Within PBEsol (partly with r2SCAN force constants) + T-matrix and Boltzmann transport, F on O's site in rutile SnO2 (space group P42/mnm) (charge +1, no free-carrier scattering, 1e20 defects/cm³, averaged over directions) (remark: the same calculation in r2SCAN missed its lab check on dopants that give free carriers; the defect's scattering is probably a little low) is found to have a 300 K lattice thermal conductivity with phonon MFPs boundary-limited to 20 nm of 10.3 W/(m K), a 300 K lattice thermal conductivity with phonon MFPs boundary-limited to 100 nm of 18.9 W/(m K) and a 300 K lattice thermal conductivity with phonon MFPs boundary-limited to 1000 nm of 28.9 W/(m K).

Within PBEsol (partly with r2SCAN force constants) + T-matrix and Boltzmann transport, substitutional copper on the gallium site (Cu_{Ga}) in wurtzite GaN (charge -1, 1 unpaired electron, no free-carrier scattering, 1e20 defects/cm³) (remark: the same calculation in r2SCAN missed its lab check on dopants that give free carriers; the defect's scattering is probably a little low; leaves out scattering by the defect's spin or reorientation; sensitive to a small gap between the defect's levels) is found to have a lattice thermal conductivity perpendicular to the c axis at 300 K of 61.5 W/(m K) and a phonon thermal conductivity parallel to the c-axis at T = 300 K of 64.8 W/(m K).

Within r2SCAN + T-matrix and Boltzmann transport, interstitial H in MgO (space group Fm-3m) (charge -1, no free-carrier scattering, 1e20 defects/cm³) (remark: this method missed its lab check on dopants that give free carriers; the defect's scattering is probably a little low) is found to have a lattice thermal conductivity at 300 K with defect scattering from force-constant changes only (defect mass neglected) of 40.5 W/(m K).

Bi on Si's site in zinc-blende GeSi (space group F-43m) (ordered model, charge +1, no free-carrier scattering, 1e20 defects/cm³) was studied in HSE06 (partly with r2SCAN force constants) + T-matrix and Boltzmann transport (remark: the same calculation in r2SCAN missed its lab check on dopants that give free carriers; from a small supercell, whose images affect the defect strongly; the real, disordered material conducts heat much less well), where its 300 K lattice thermal conductivity with phonon MFPs boundary-limited to 20 nm equals 8.24 W/(m K), its 300 K lattice thermal conductivity with phonon MFPs boundary-limited to 100 nm equals 16.7 W/(m K) and its 300 K lattice thermal conductivity with phonon MFPs boundary-limited to 1000 nm equals 26.1 W/(m K).

Within r2SCAN + T-matrix and Boltzmann transport, an interstitial oxygen atom (Oᵢ) in 4H-SiC (4H polytype, charge -2, no free-carrier scattering, 1e20 defects/cm³, averaged over directions) (remark: this method missed its lab check on dopants that give free carriers; the defect's scattering is probably a little low) is found to have a lattice thermal conductivity at 300 K with defect scattering from force-constant changes only (defect mass neglected) of 289 W/(m K).

Interstitial Fe in C (space group Fd-3m) (neutral, 2 unpaired electrons, 1e20 defects/cm³) was studied in r2SCAN + T-matrix and Boltzmann transport (remark: this method missed its lab check; leaves out scattering by the defect's spin or reorientation), where its 300 K lattice thermal conductivity with phonon MFPs boundary-limited to 20 nm equals 53.6 W/(m K), its 300 K lattice thermal conductivity with phonon MFPs boundary-limited to 100 nm equals 116 W/(m K) and its 300 K lattice thermal conductivity with phonon MFPs boundary-limited to 1000 nm equals 187 W/(m K).

Substitutional magnesium on the indium site (Mg_{In}) in zincblende InP (space group F4̄3m) (charge -1, no free-carrier scattering, 1e20 defects/cm³) was studied in PBEsol (partly with r2SCAN force constants) + T-matrix and Boltzmann transport (remark: the same calculation in r2SCAN missed its lab check on dopants that give free carriers; the defect's scattering is probably a little low; the change in the bonds probably reaches beyond the atoms calculated), where its 300 K lattice thermal conductivity with phonon MFPs boundary-limited to 20 nm equals 3.67 W/(m K), its 300 K lattice thermal conductivity with phonon MFPs boundary-limited to 100 nm equals 8.04 W/(m K) and its 300 K lattice thermal conductivity with phonon MFPs boundary-limited to 1000 nm equals 16.5 W/(m K).

Within PBEsol (partly with r2SCAN force constants) + T-matrix and Boltzmann transport, substitutional ruthenium on the aluminum site (Ru_{Al}) in wurtzite AlN (space group P6₃mc) (charge +1, no free-carrier scattering, 1e20 defects/cm³, averaged over directions) (remark: the same calculation in r2SCAN missed its lab check on dopants that give free carriers; the defect's scattering is probably a little low; from a small supercell, whose images affect the defect strongly) is found to have a lattice thermal conductivity κL at 300 K including only the force-constant perturbation of the defect of 188 W/(m K).

Substitutional yttrium on the silicon site (Y_{Si}) in beta-Si₃N₄ (charge -1, no free-carrier scattering, 1e20 defects/cm³, averaged over directions) was studied in HSE06 (partly with r2SCAN force constants) + T-matrix and Boltzmann transport (remark: the same calculation in r2SCAN missed its lab check on dopants that give free carriers; the defect's scattering is probably a little low; this method makes the pure crystal's conductivity far too high), where its 300 K lattice thermal conductivity with phonon MFPs boundary-limited to 20 nm equals 15.7 W/(m K), its 300 K lattice thermal conductivity with phonon MFPs boundary-limited to 100 nm equals 25.8 W/(m K) and its 300 K lattice thermal conductivity with phonon MFPs boundary-limited to 1000 nm equals 35.9 W/(m K).

Within r2SCAN + T-matrix and Boltzmann transport, an interstitial aluminum atom (Alᵢ) in zincblende BP (charge +3, no free-carrier scattering, 1e20 defects/cm³) (remark: this method missed its lab check on dopants that give free carriers) is found to have a 300 K lattice thermal conductivity with phonon MFPs boundary-limited to 20 nm of 25.7 W/(m K), a 300 K lattice thermal conductivity with phonon MFPs boundary-limited to 100 nm of 58.6 W/(m K) and a 300 K lattice thermal conductivity with phonon MFPs boundary-limited to 1000 nm of 125 W/(m K).

Within HSE06 (partly with r2SCAN force constants) + T-matrix and Boltzmann transport, substitutional iron on the zinc site (Fe_{Zn}) in ZnInGaO₄ (space group R3m) (ordered model, charge +1, 5 unpaired electrons, no free-carrier scattering, 1e20 defects/cm³, averaged over directions) (remark: the same calculation in r2SCAN missed its lab check on dopants that give free carriers; leaves out scattering by the defect's spin or reorientation; the real, disordered material conducts heat much less well) is found to have a lattice thermal conductivity at 300 K with defect scattering from the mass difference only of 25.3 W/(m K).

A vacancy on O's site in alpha-Ga2O3 (space group R-3c) (neutral, averaged over directions) was studied in HSE06 (partly with r2SCAN force constants) + T-matrix and Boltzmann transport (remark: the same calculation in r2SCAN missed its lab check; may not be converged in the phonon mesh; the change in the bonds probably reaches beyond the atoms calculated; a lower structure may have been missed; this charge state may not be the stable one), where its phonon thermal conductivity at 300 K and a defect density of 1 × 10¹⁷ cm⁻³ equals 14.7 W/(m K), its kL (300 K, defect conc. 1e18 cm⁻³) equals 14.7 W/(m K), its lattice thermal conductivity (LTC) with 1 × 10^19 defects/cm^3 at T = 300 K equals 14.4 W/(m K), its lattice heat conductivity for 1 × 10²⁰ defects per cubic centimetre at 300 K equals 12.8 W/(m K) and its lattice thermal conductivity κL (300 K, 1e21 defects/cm³) equals 7.89 W/(m K).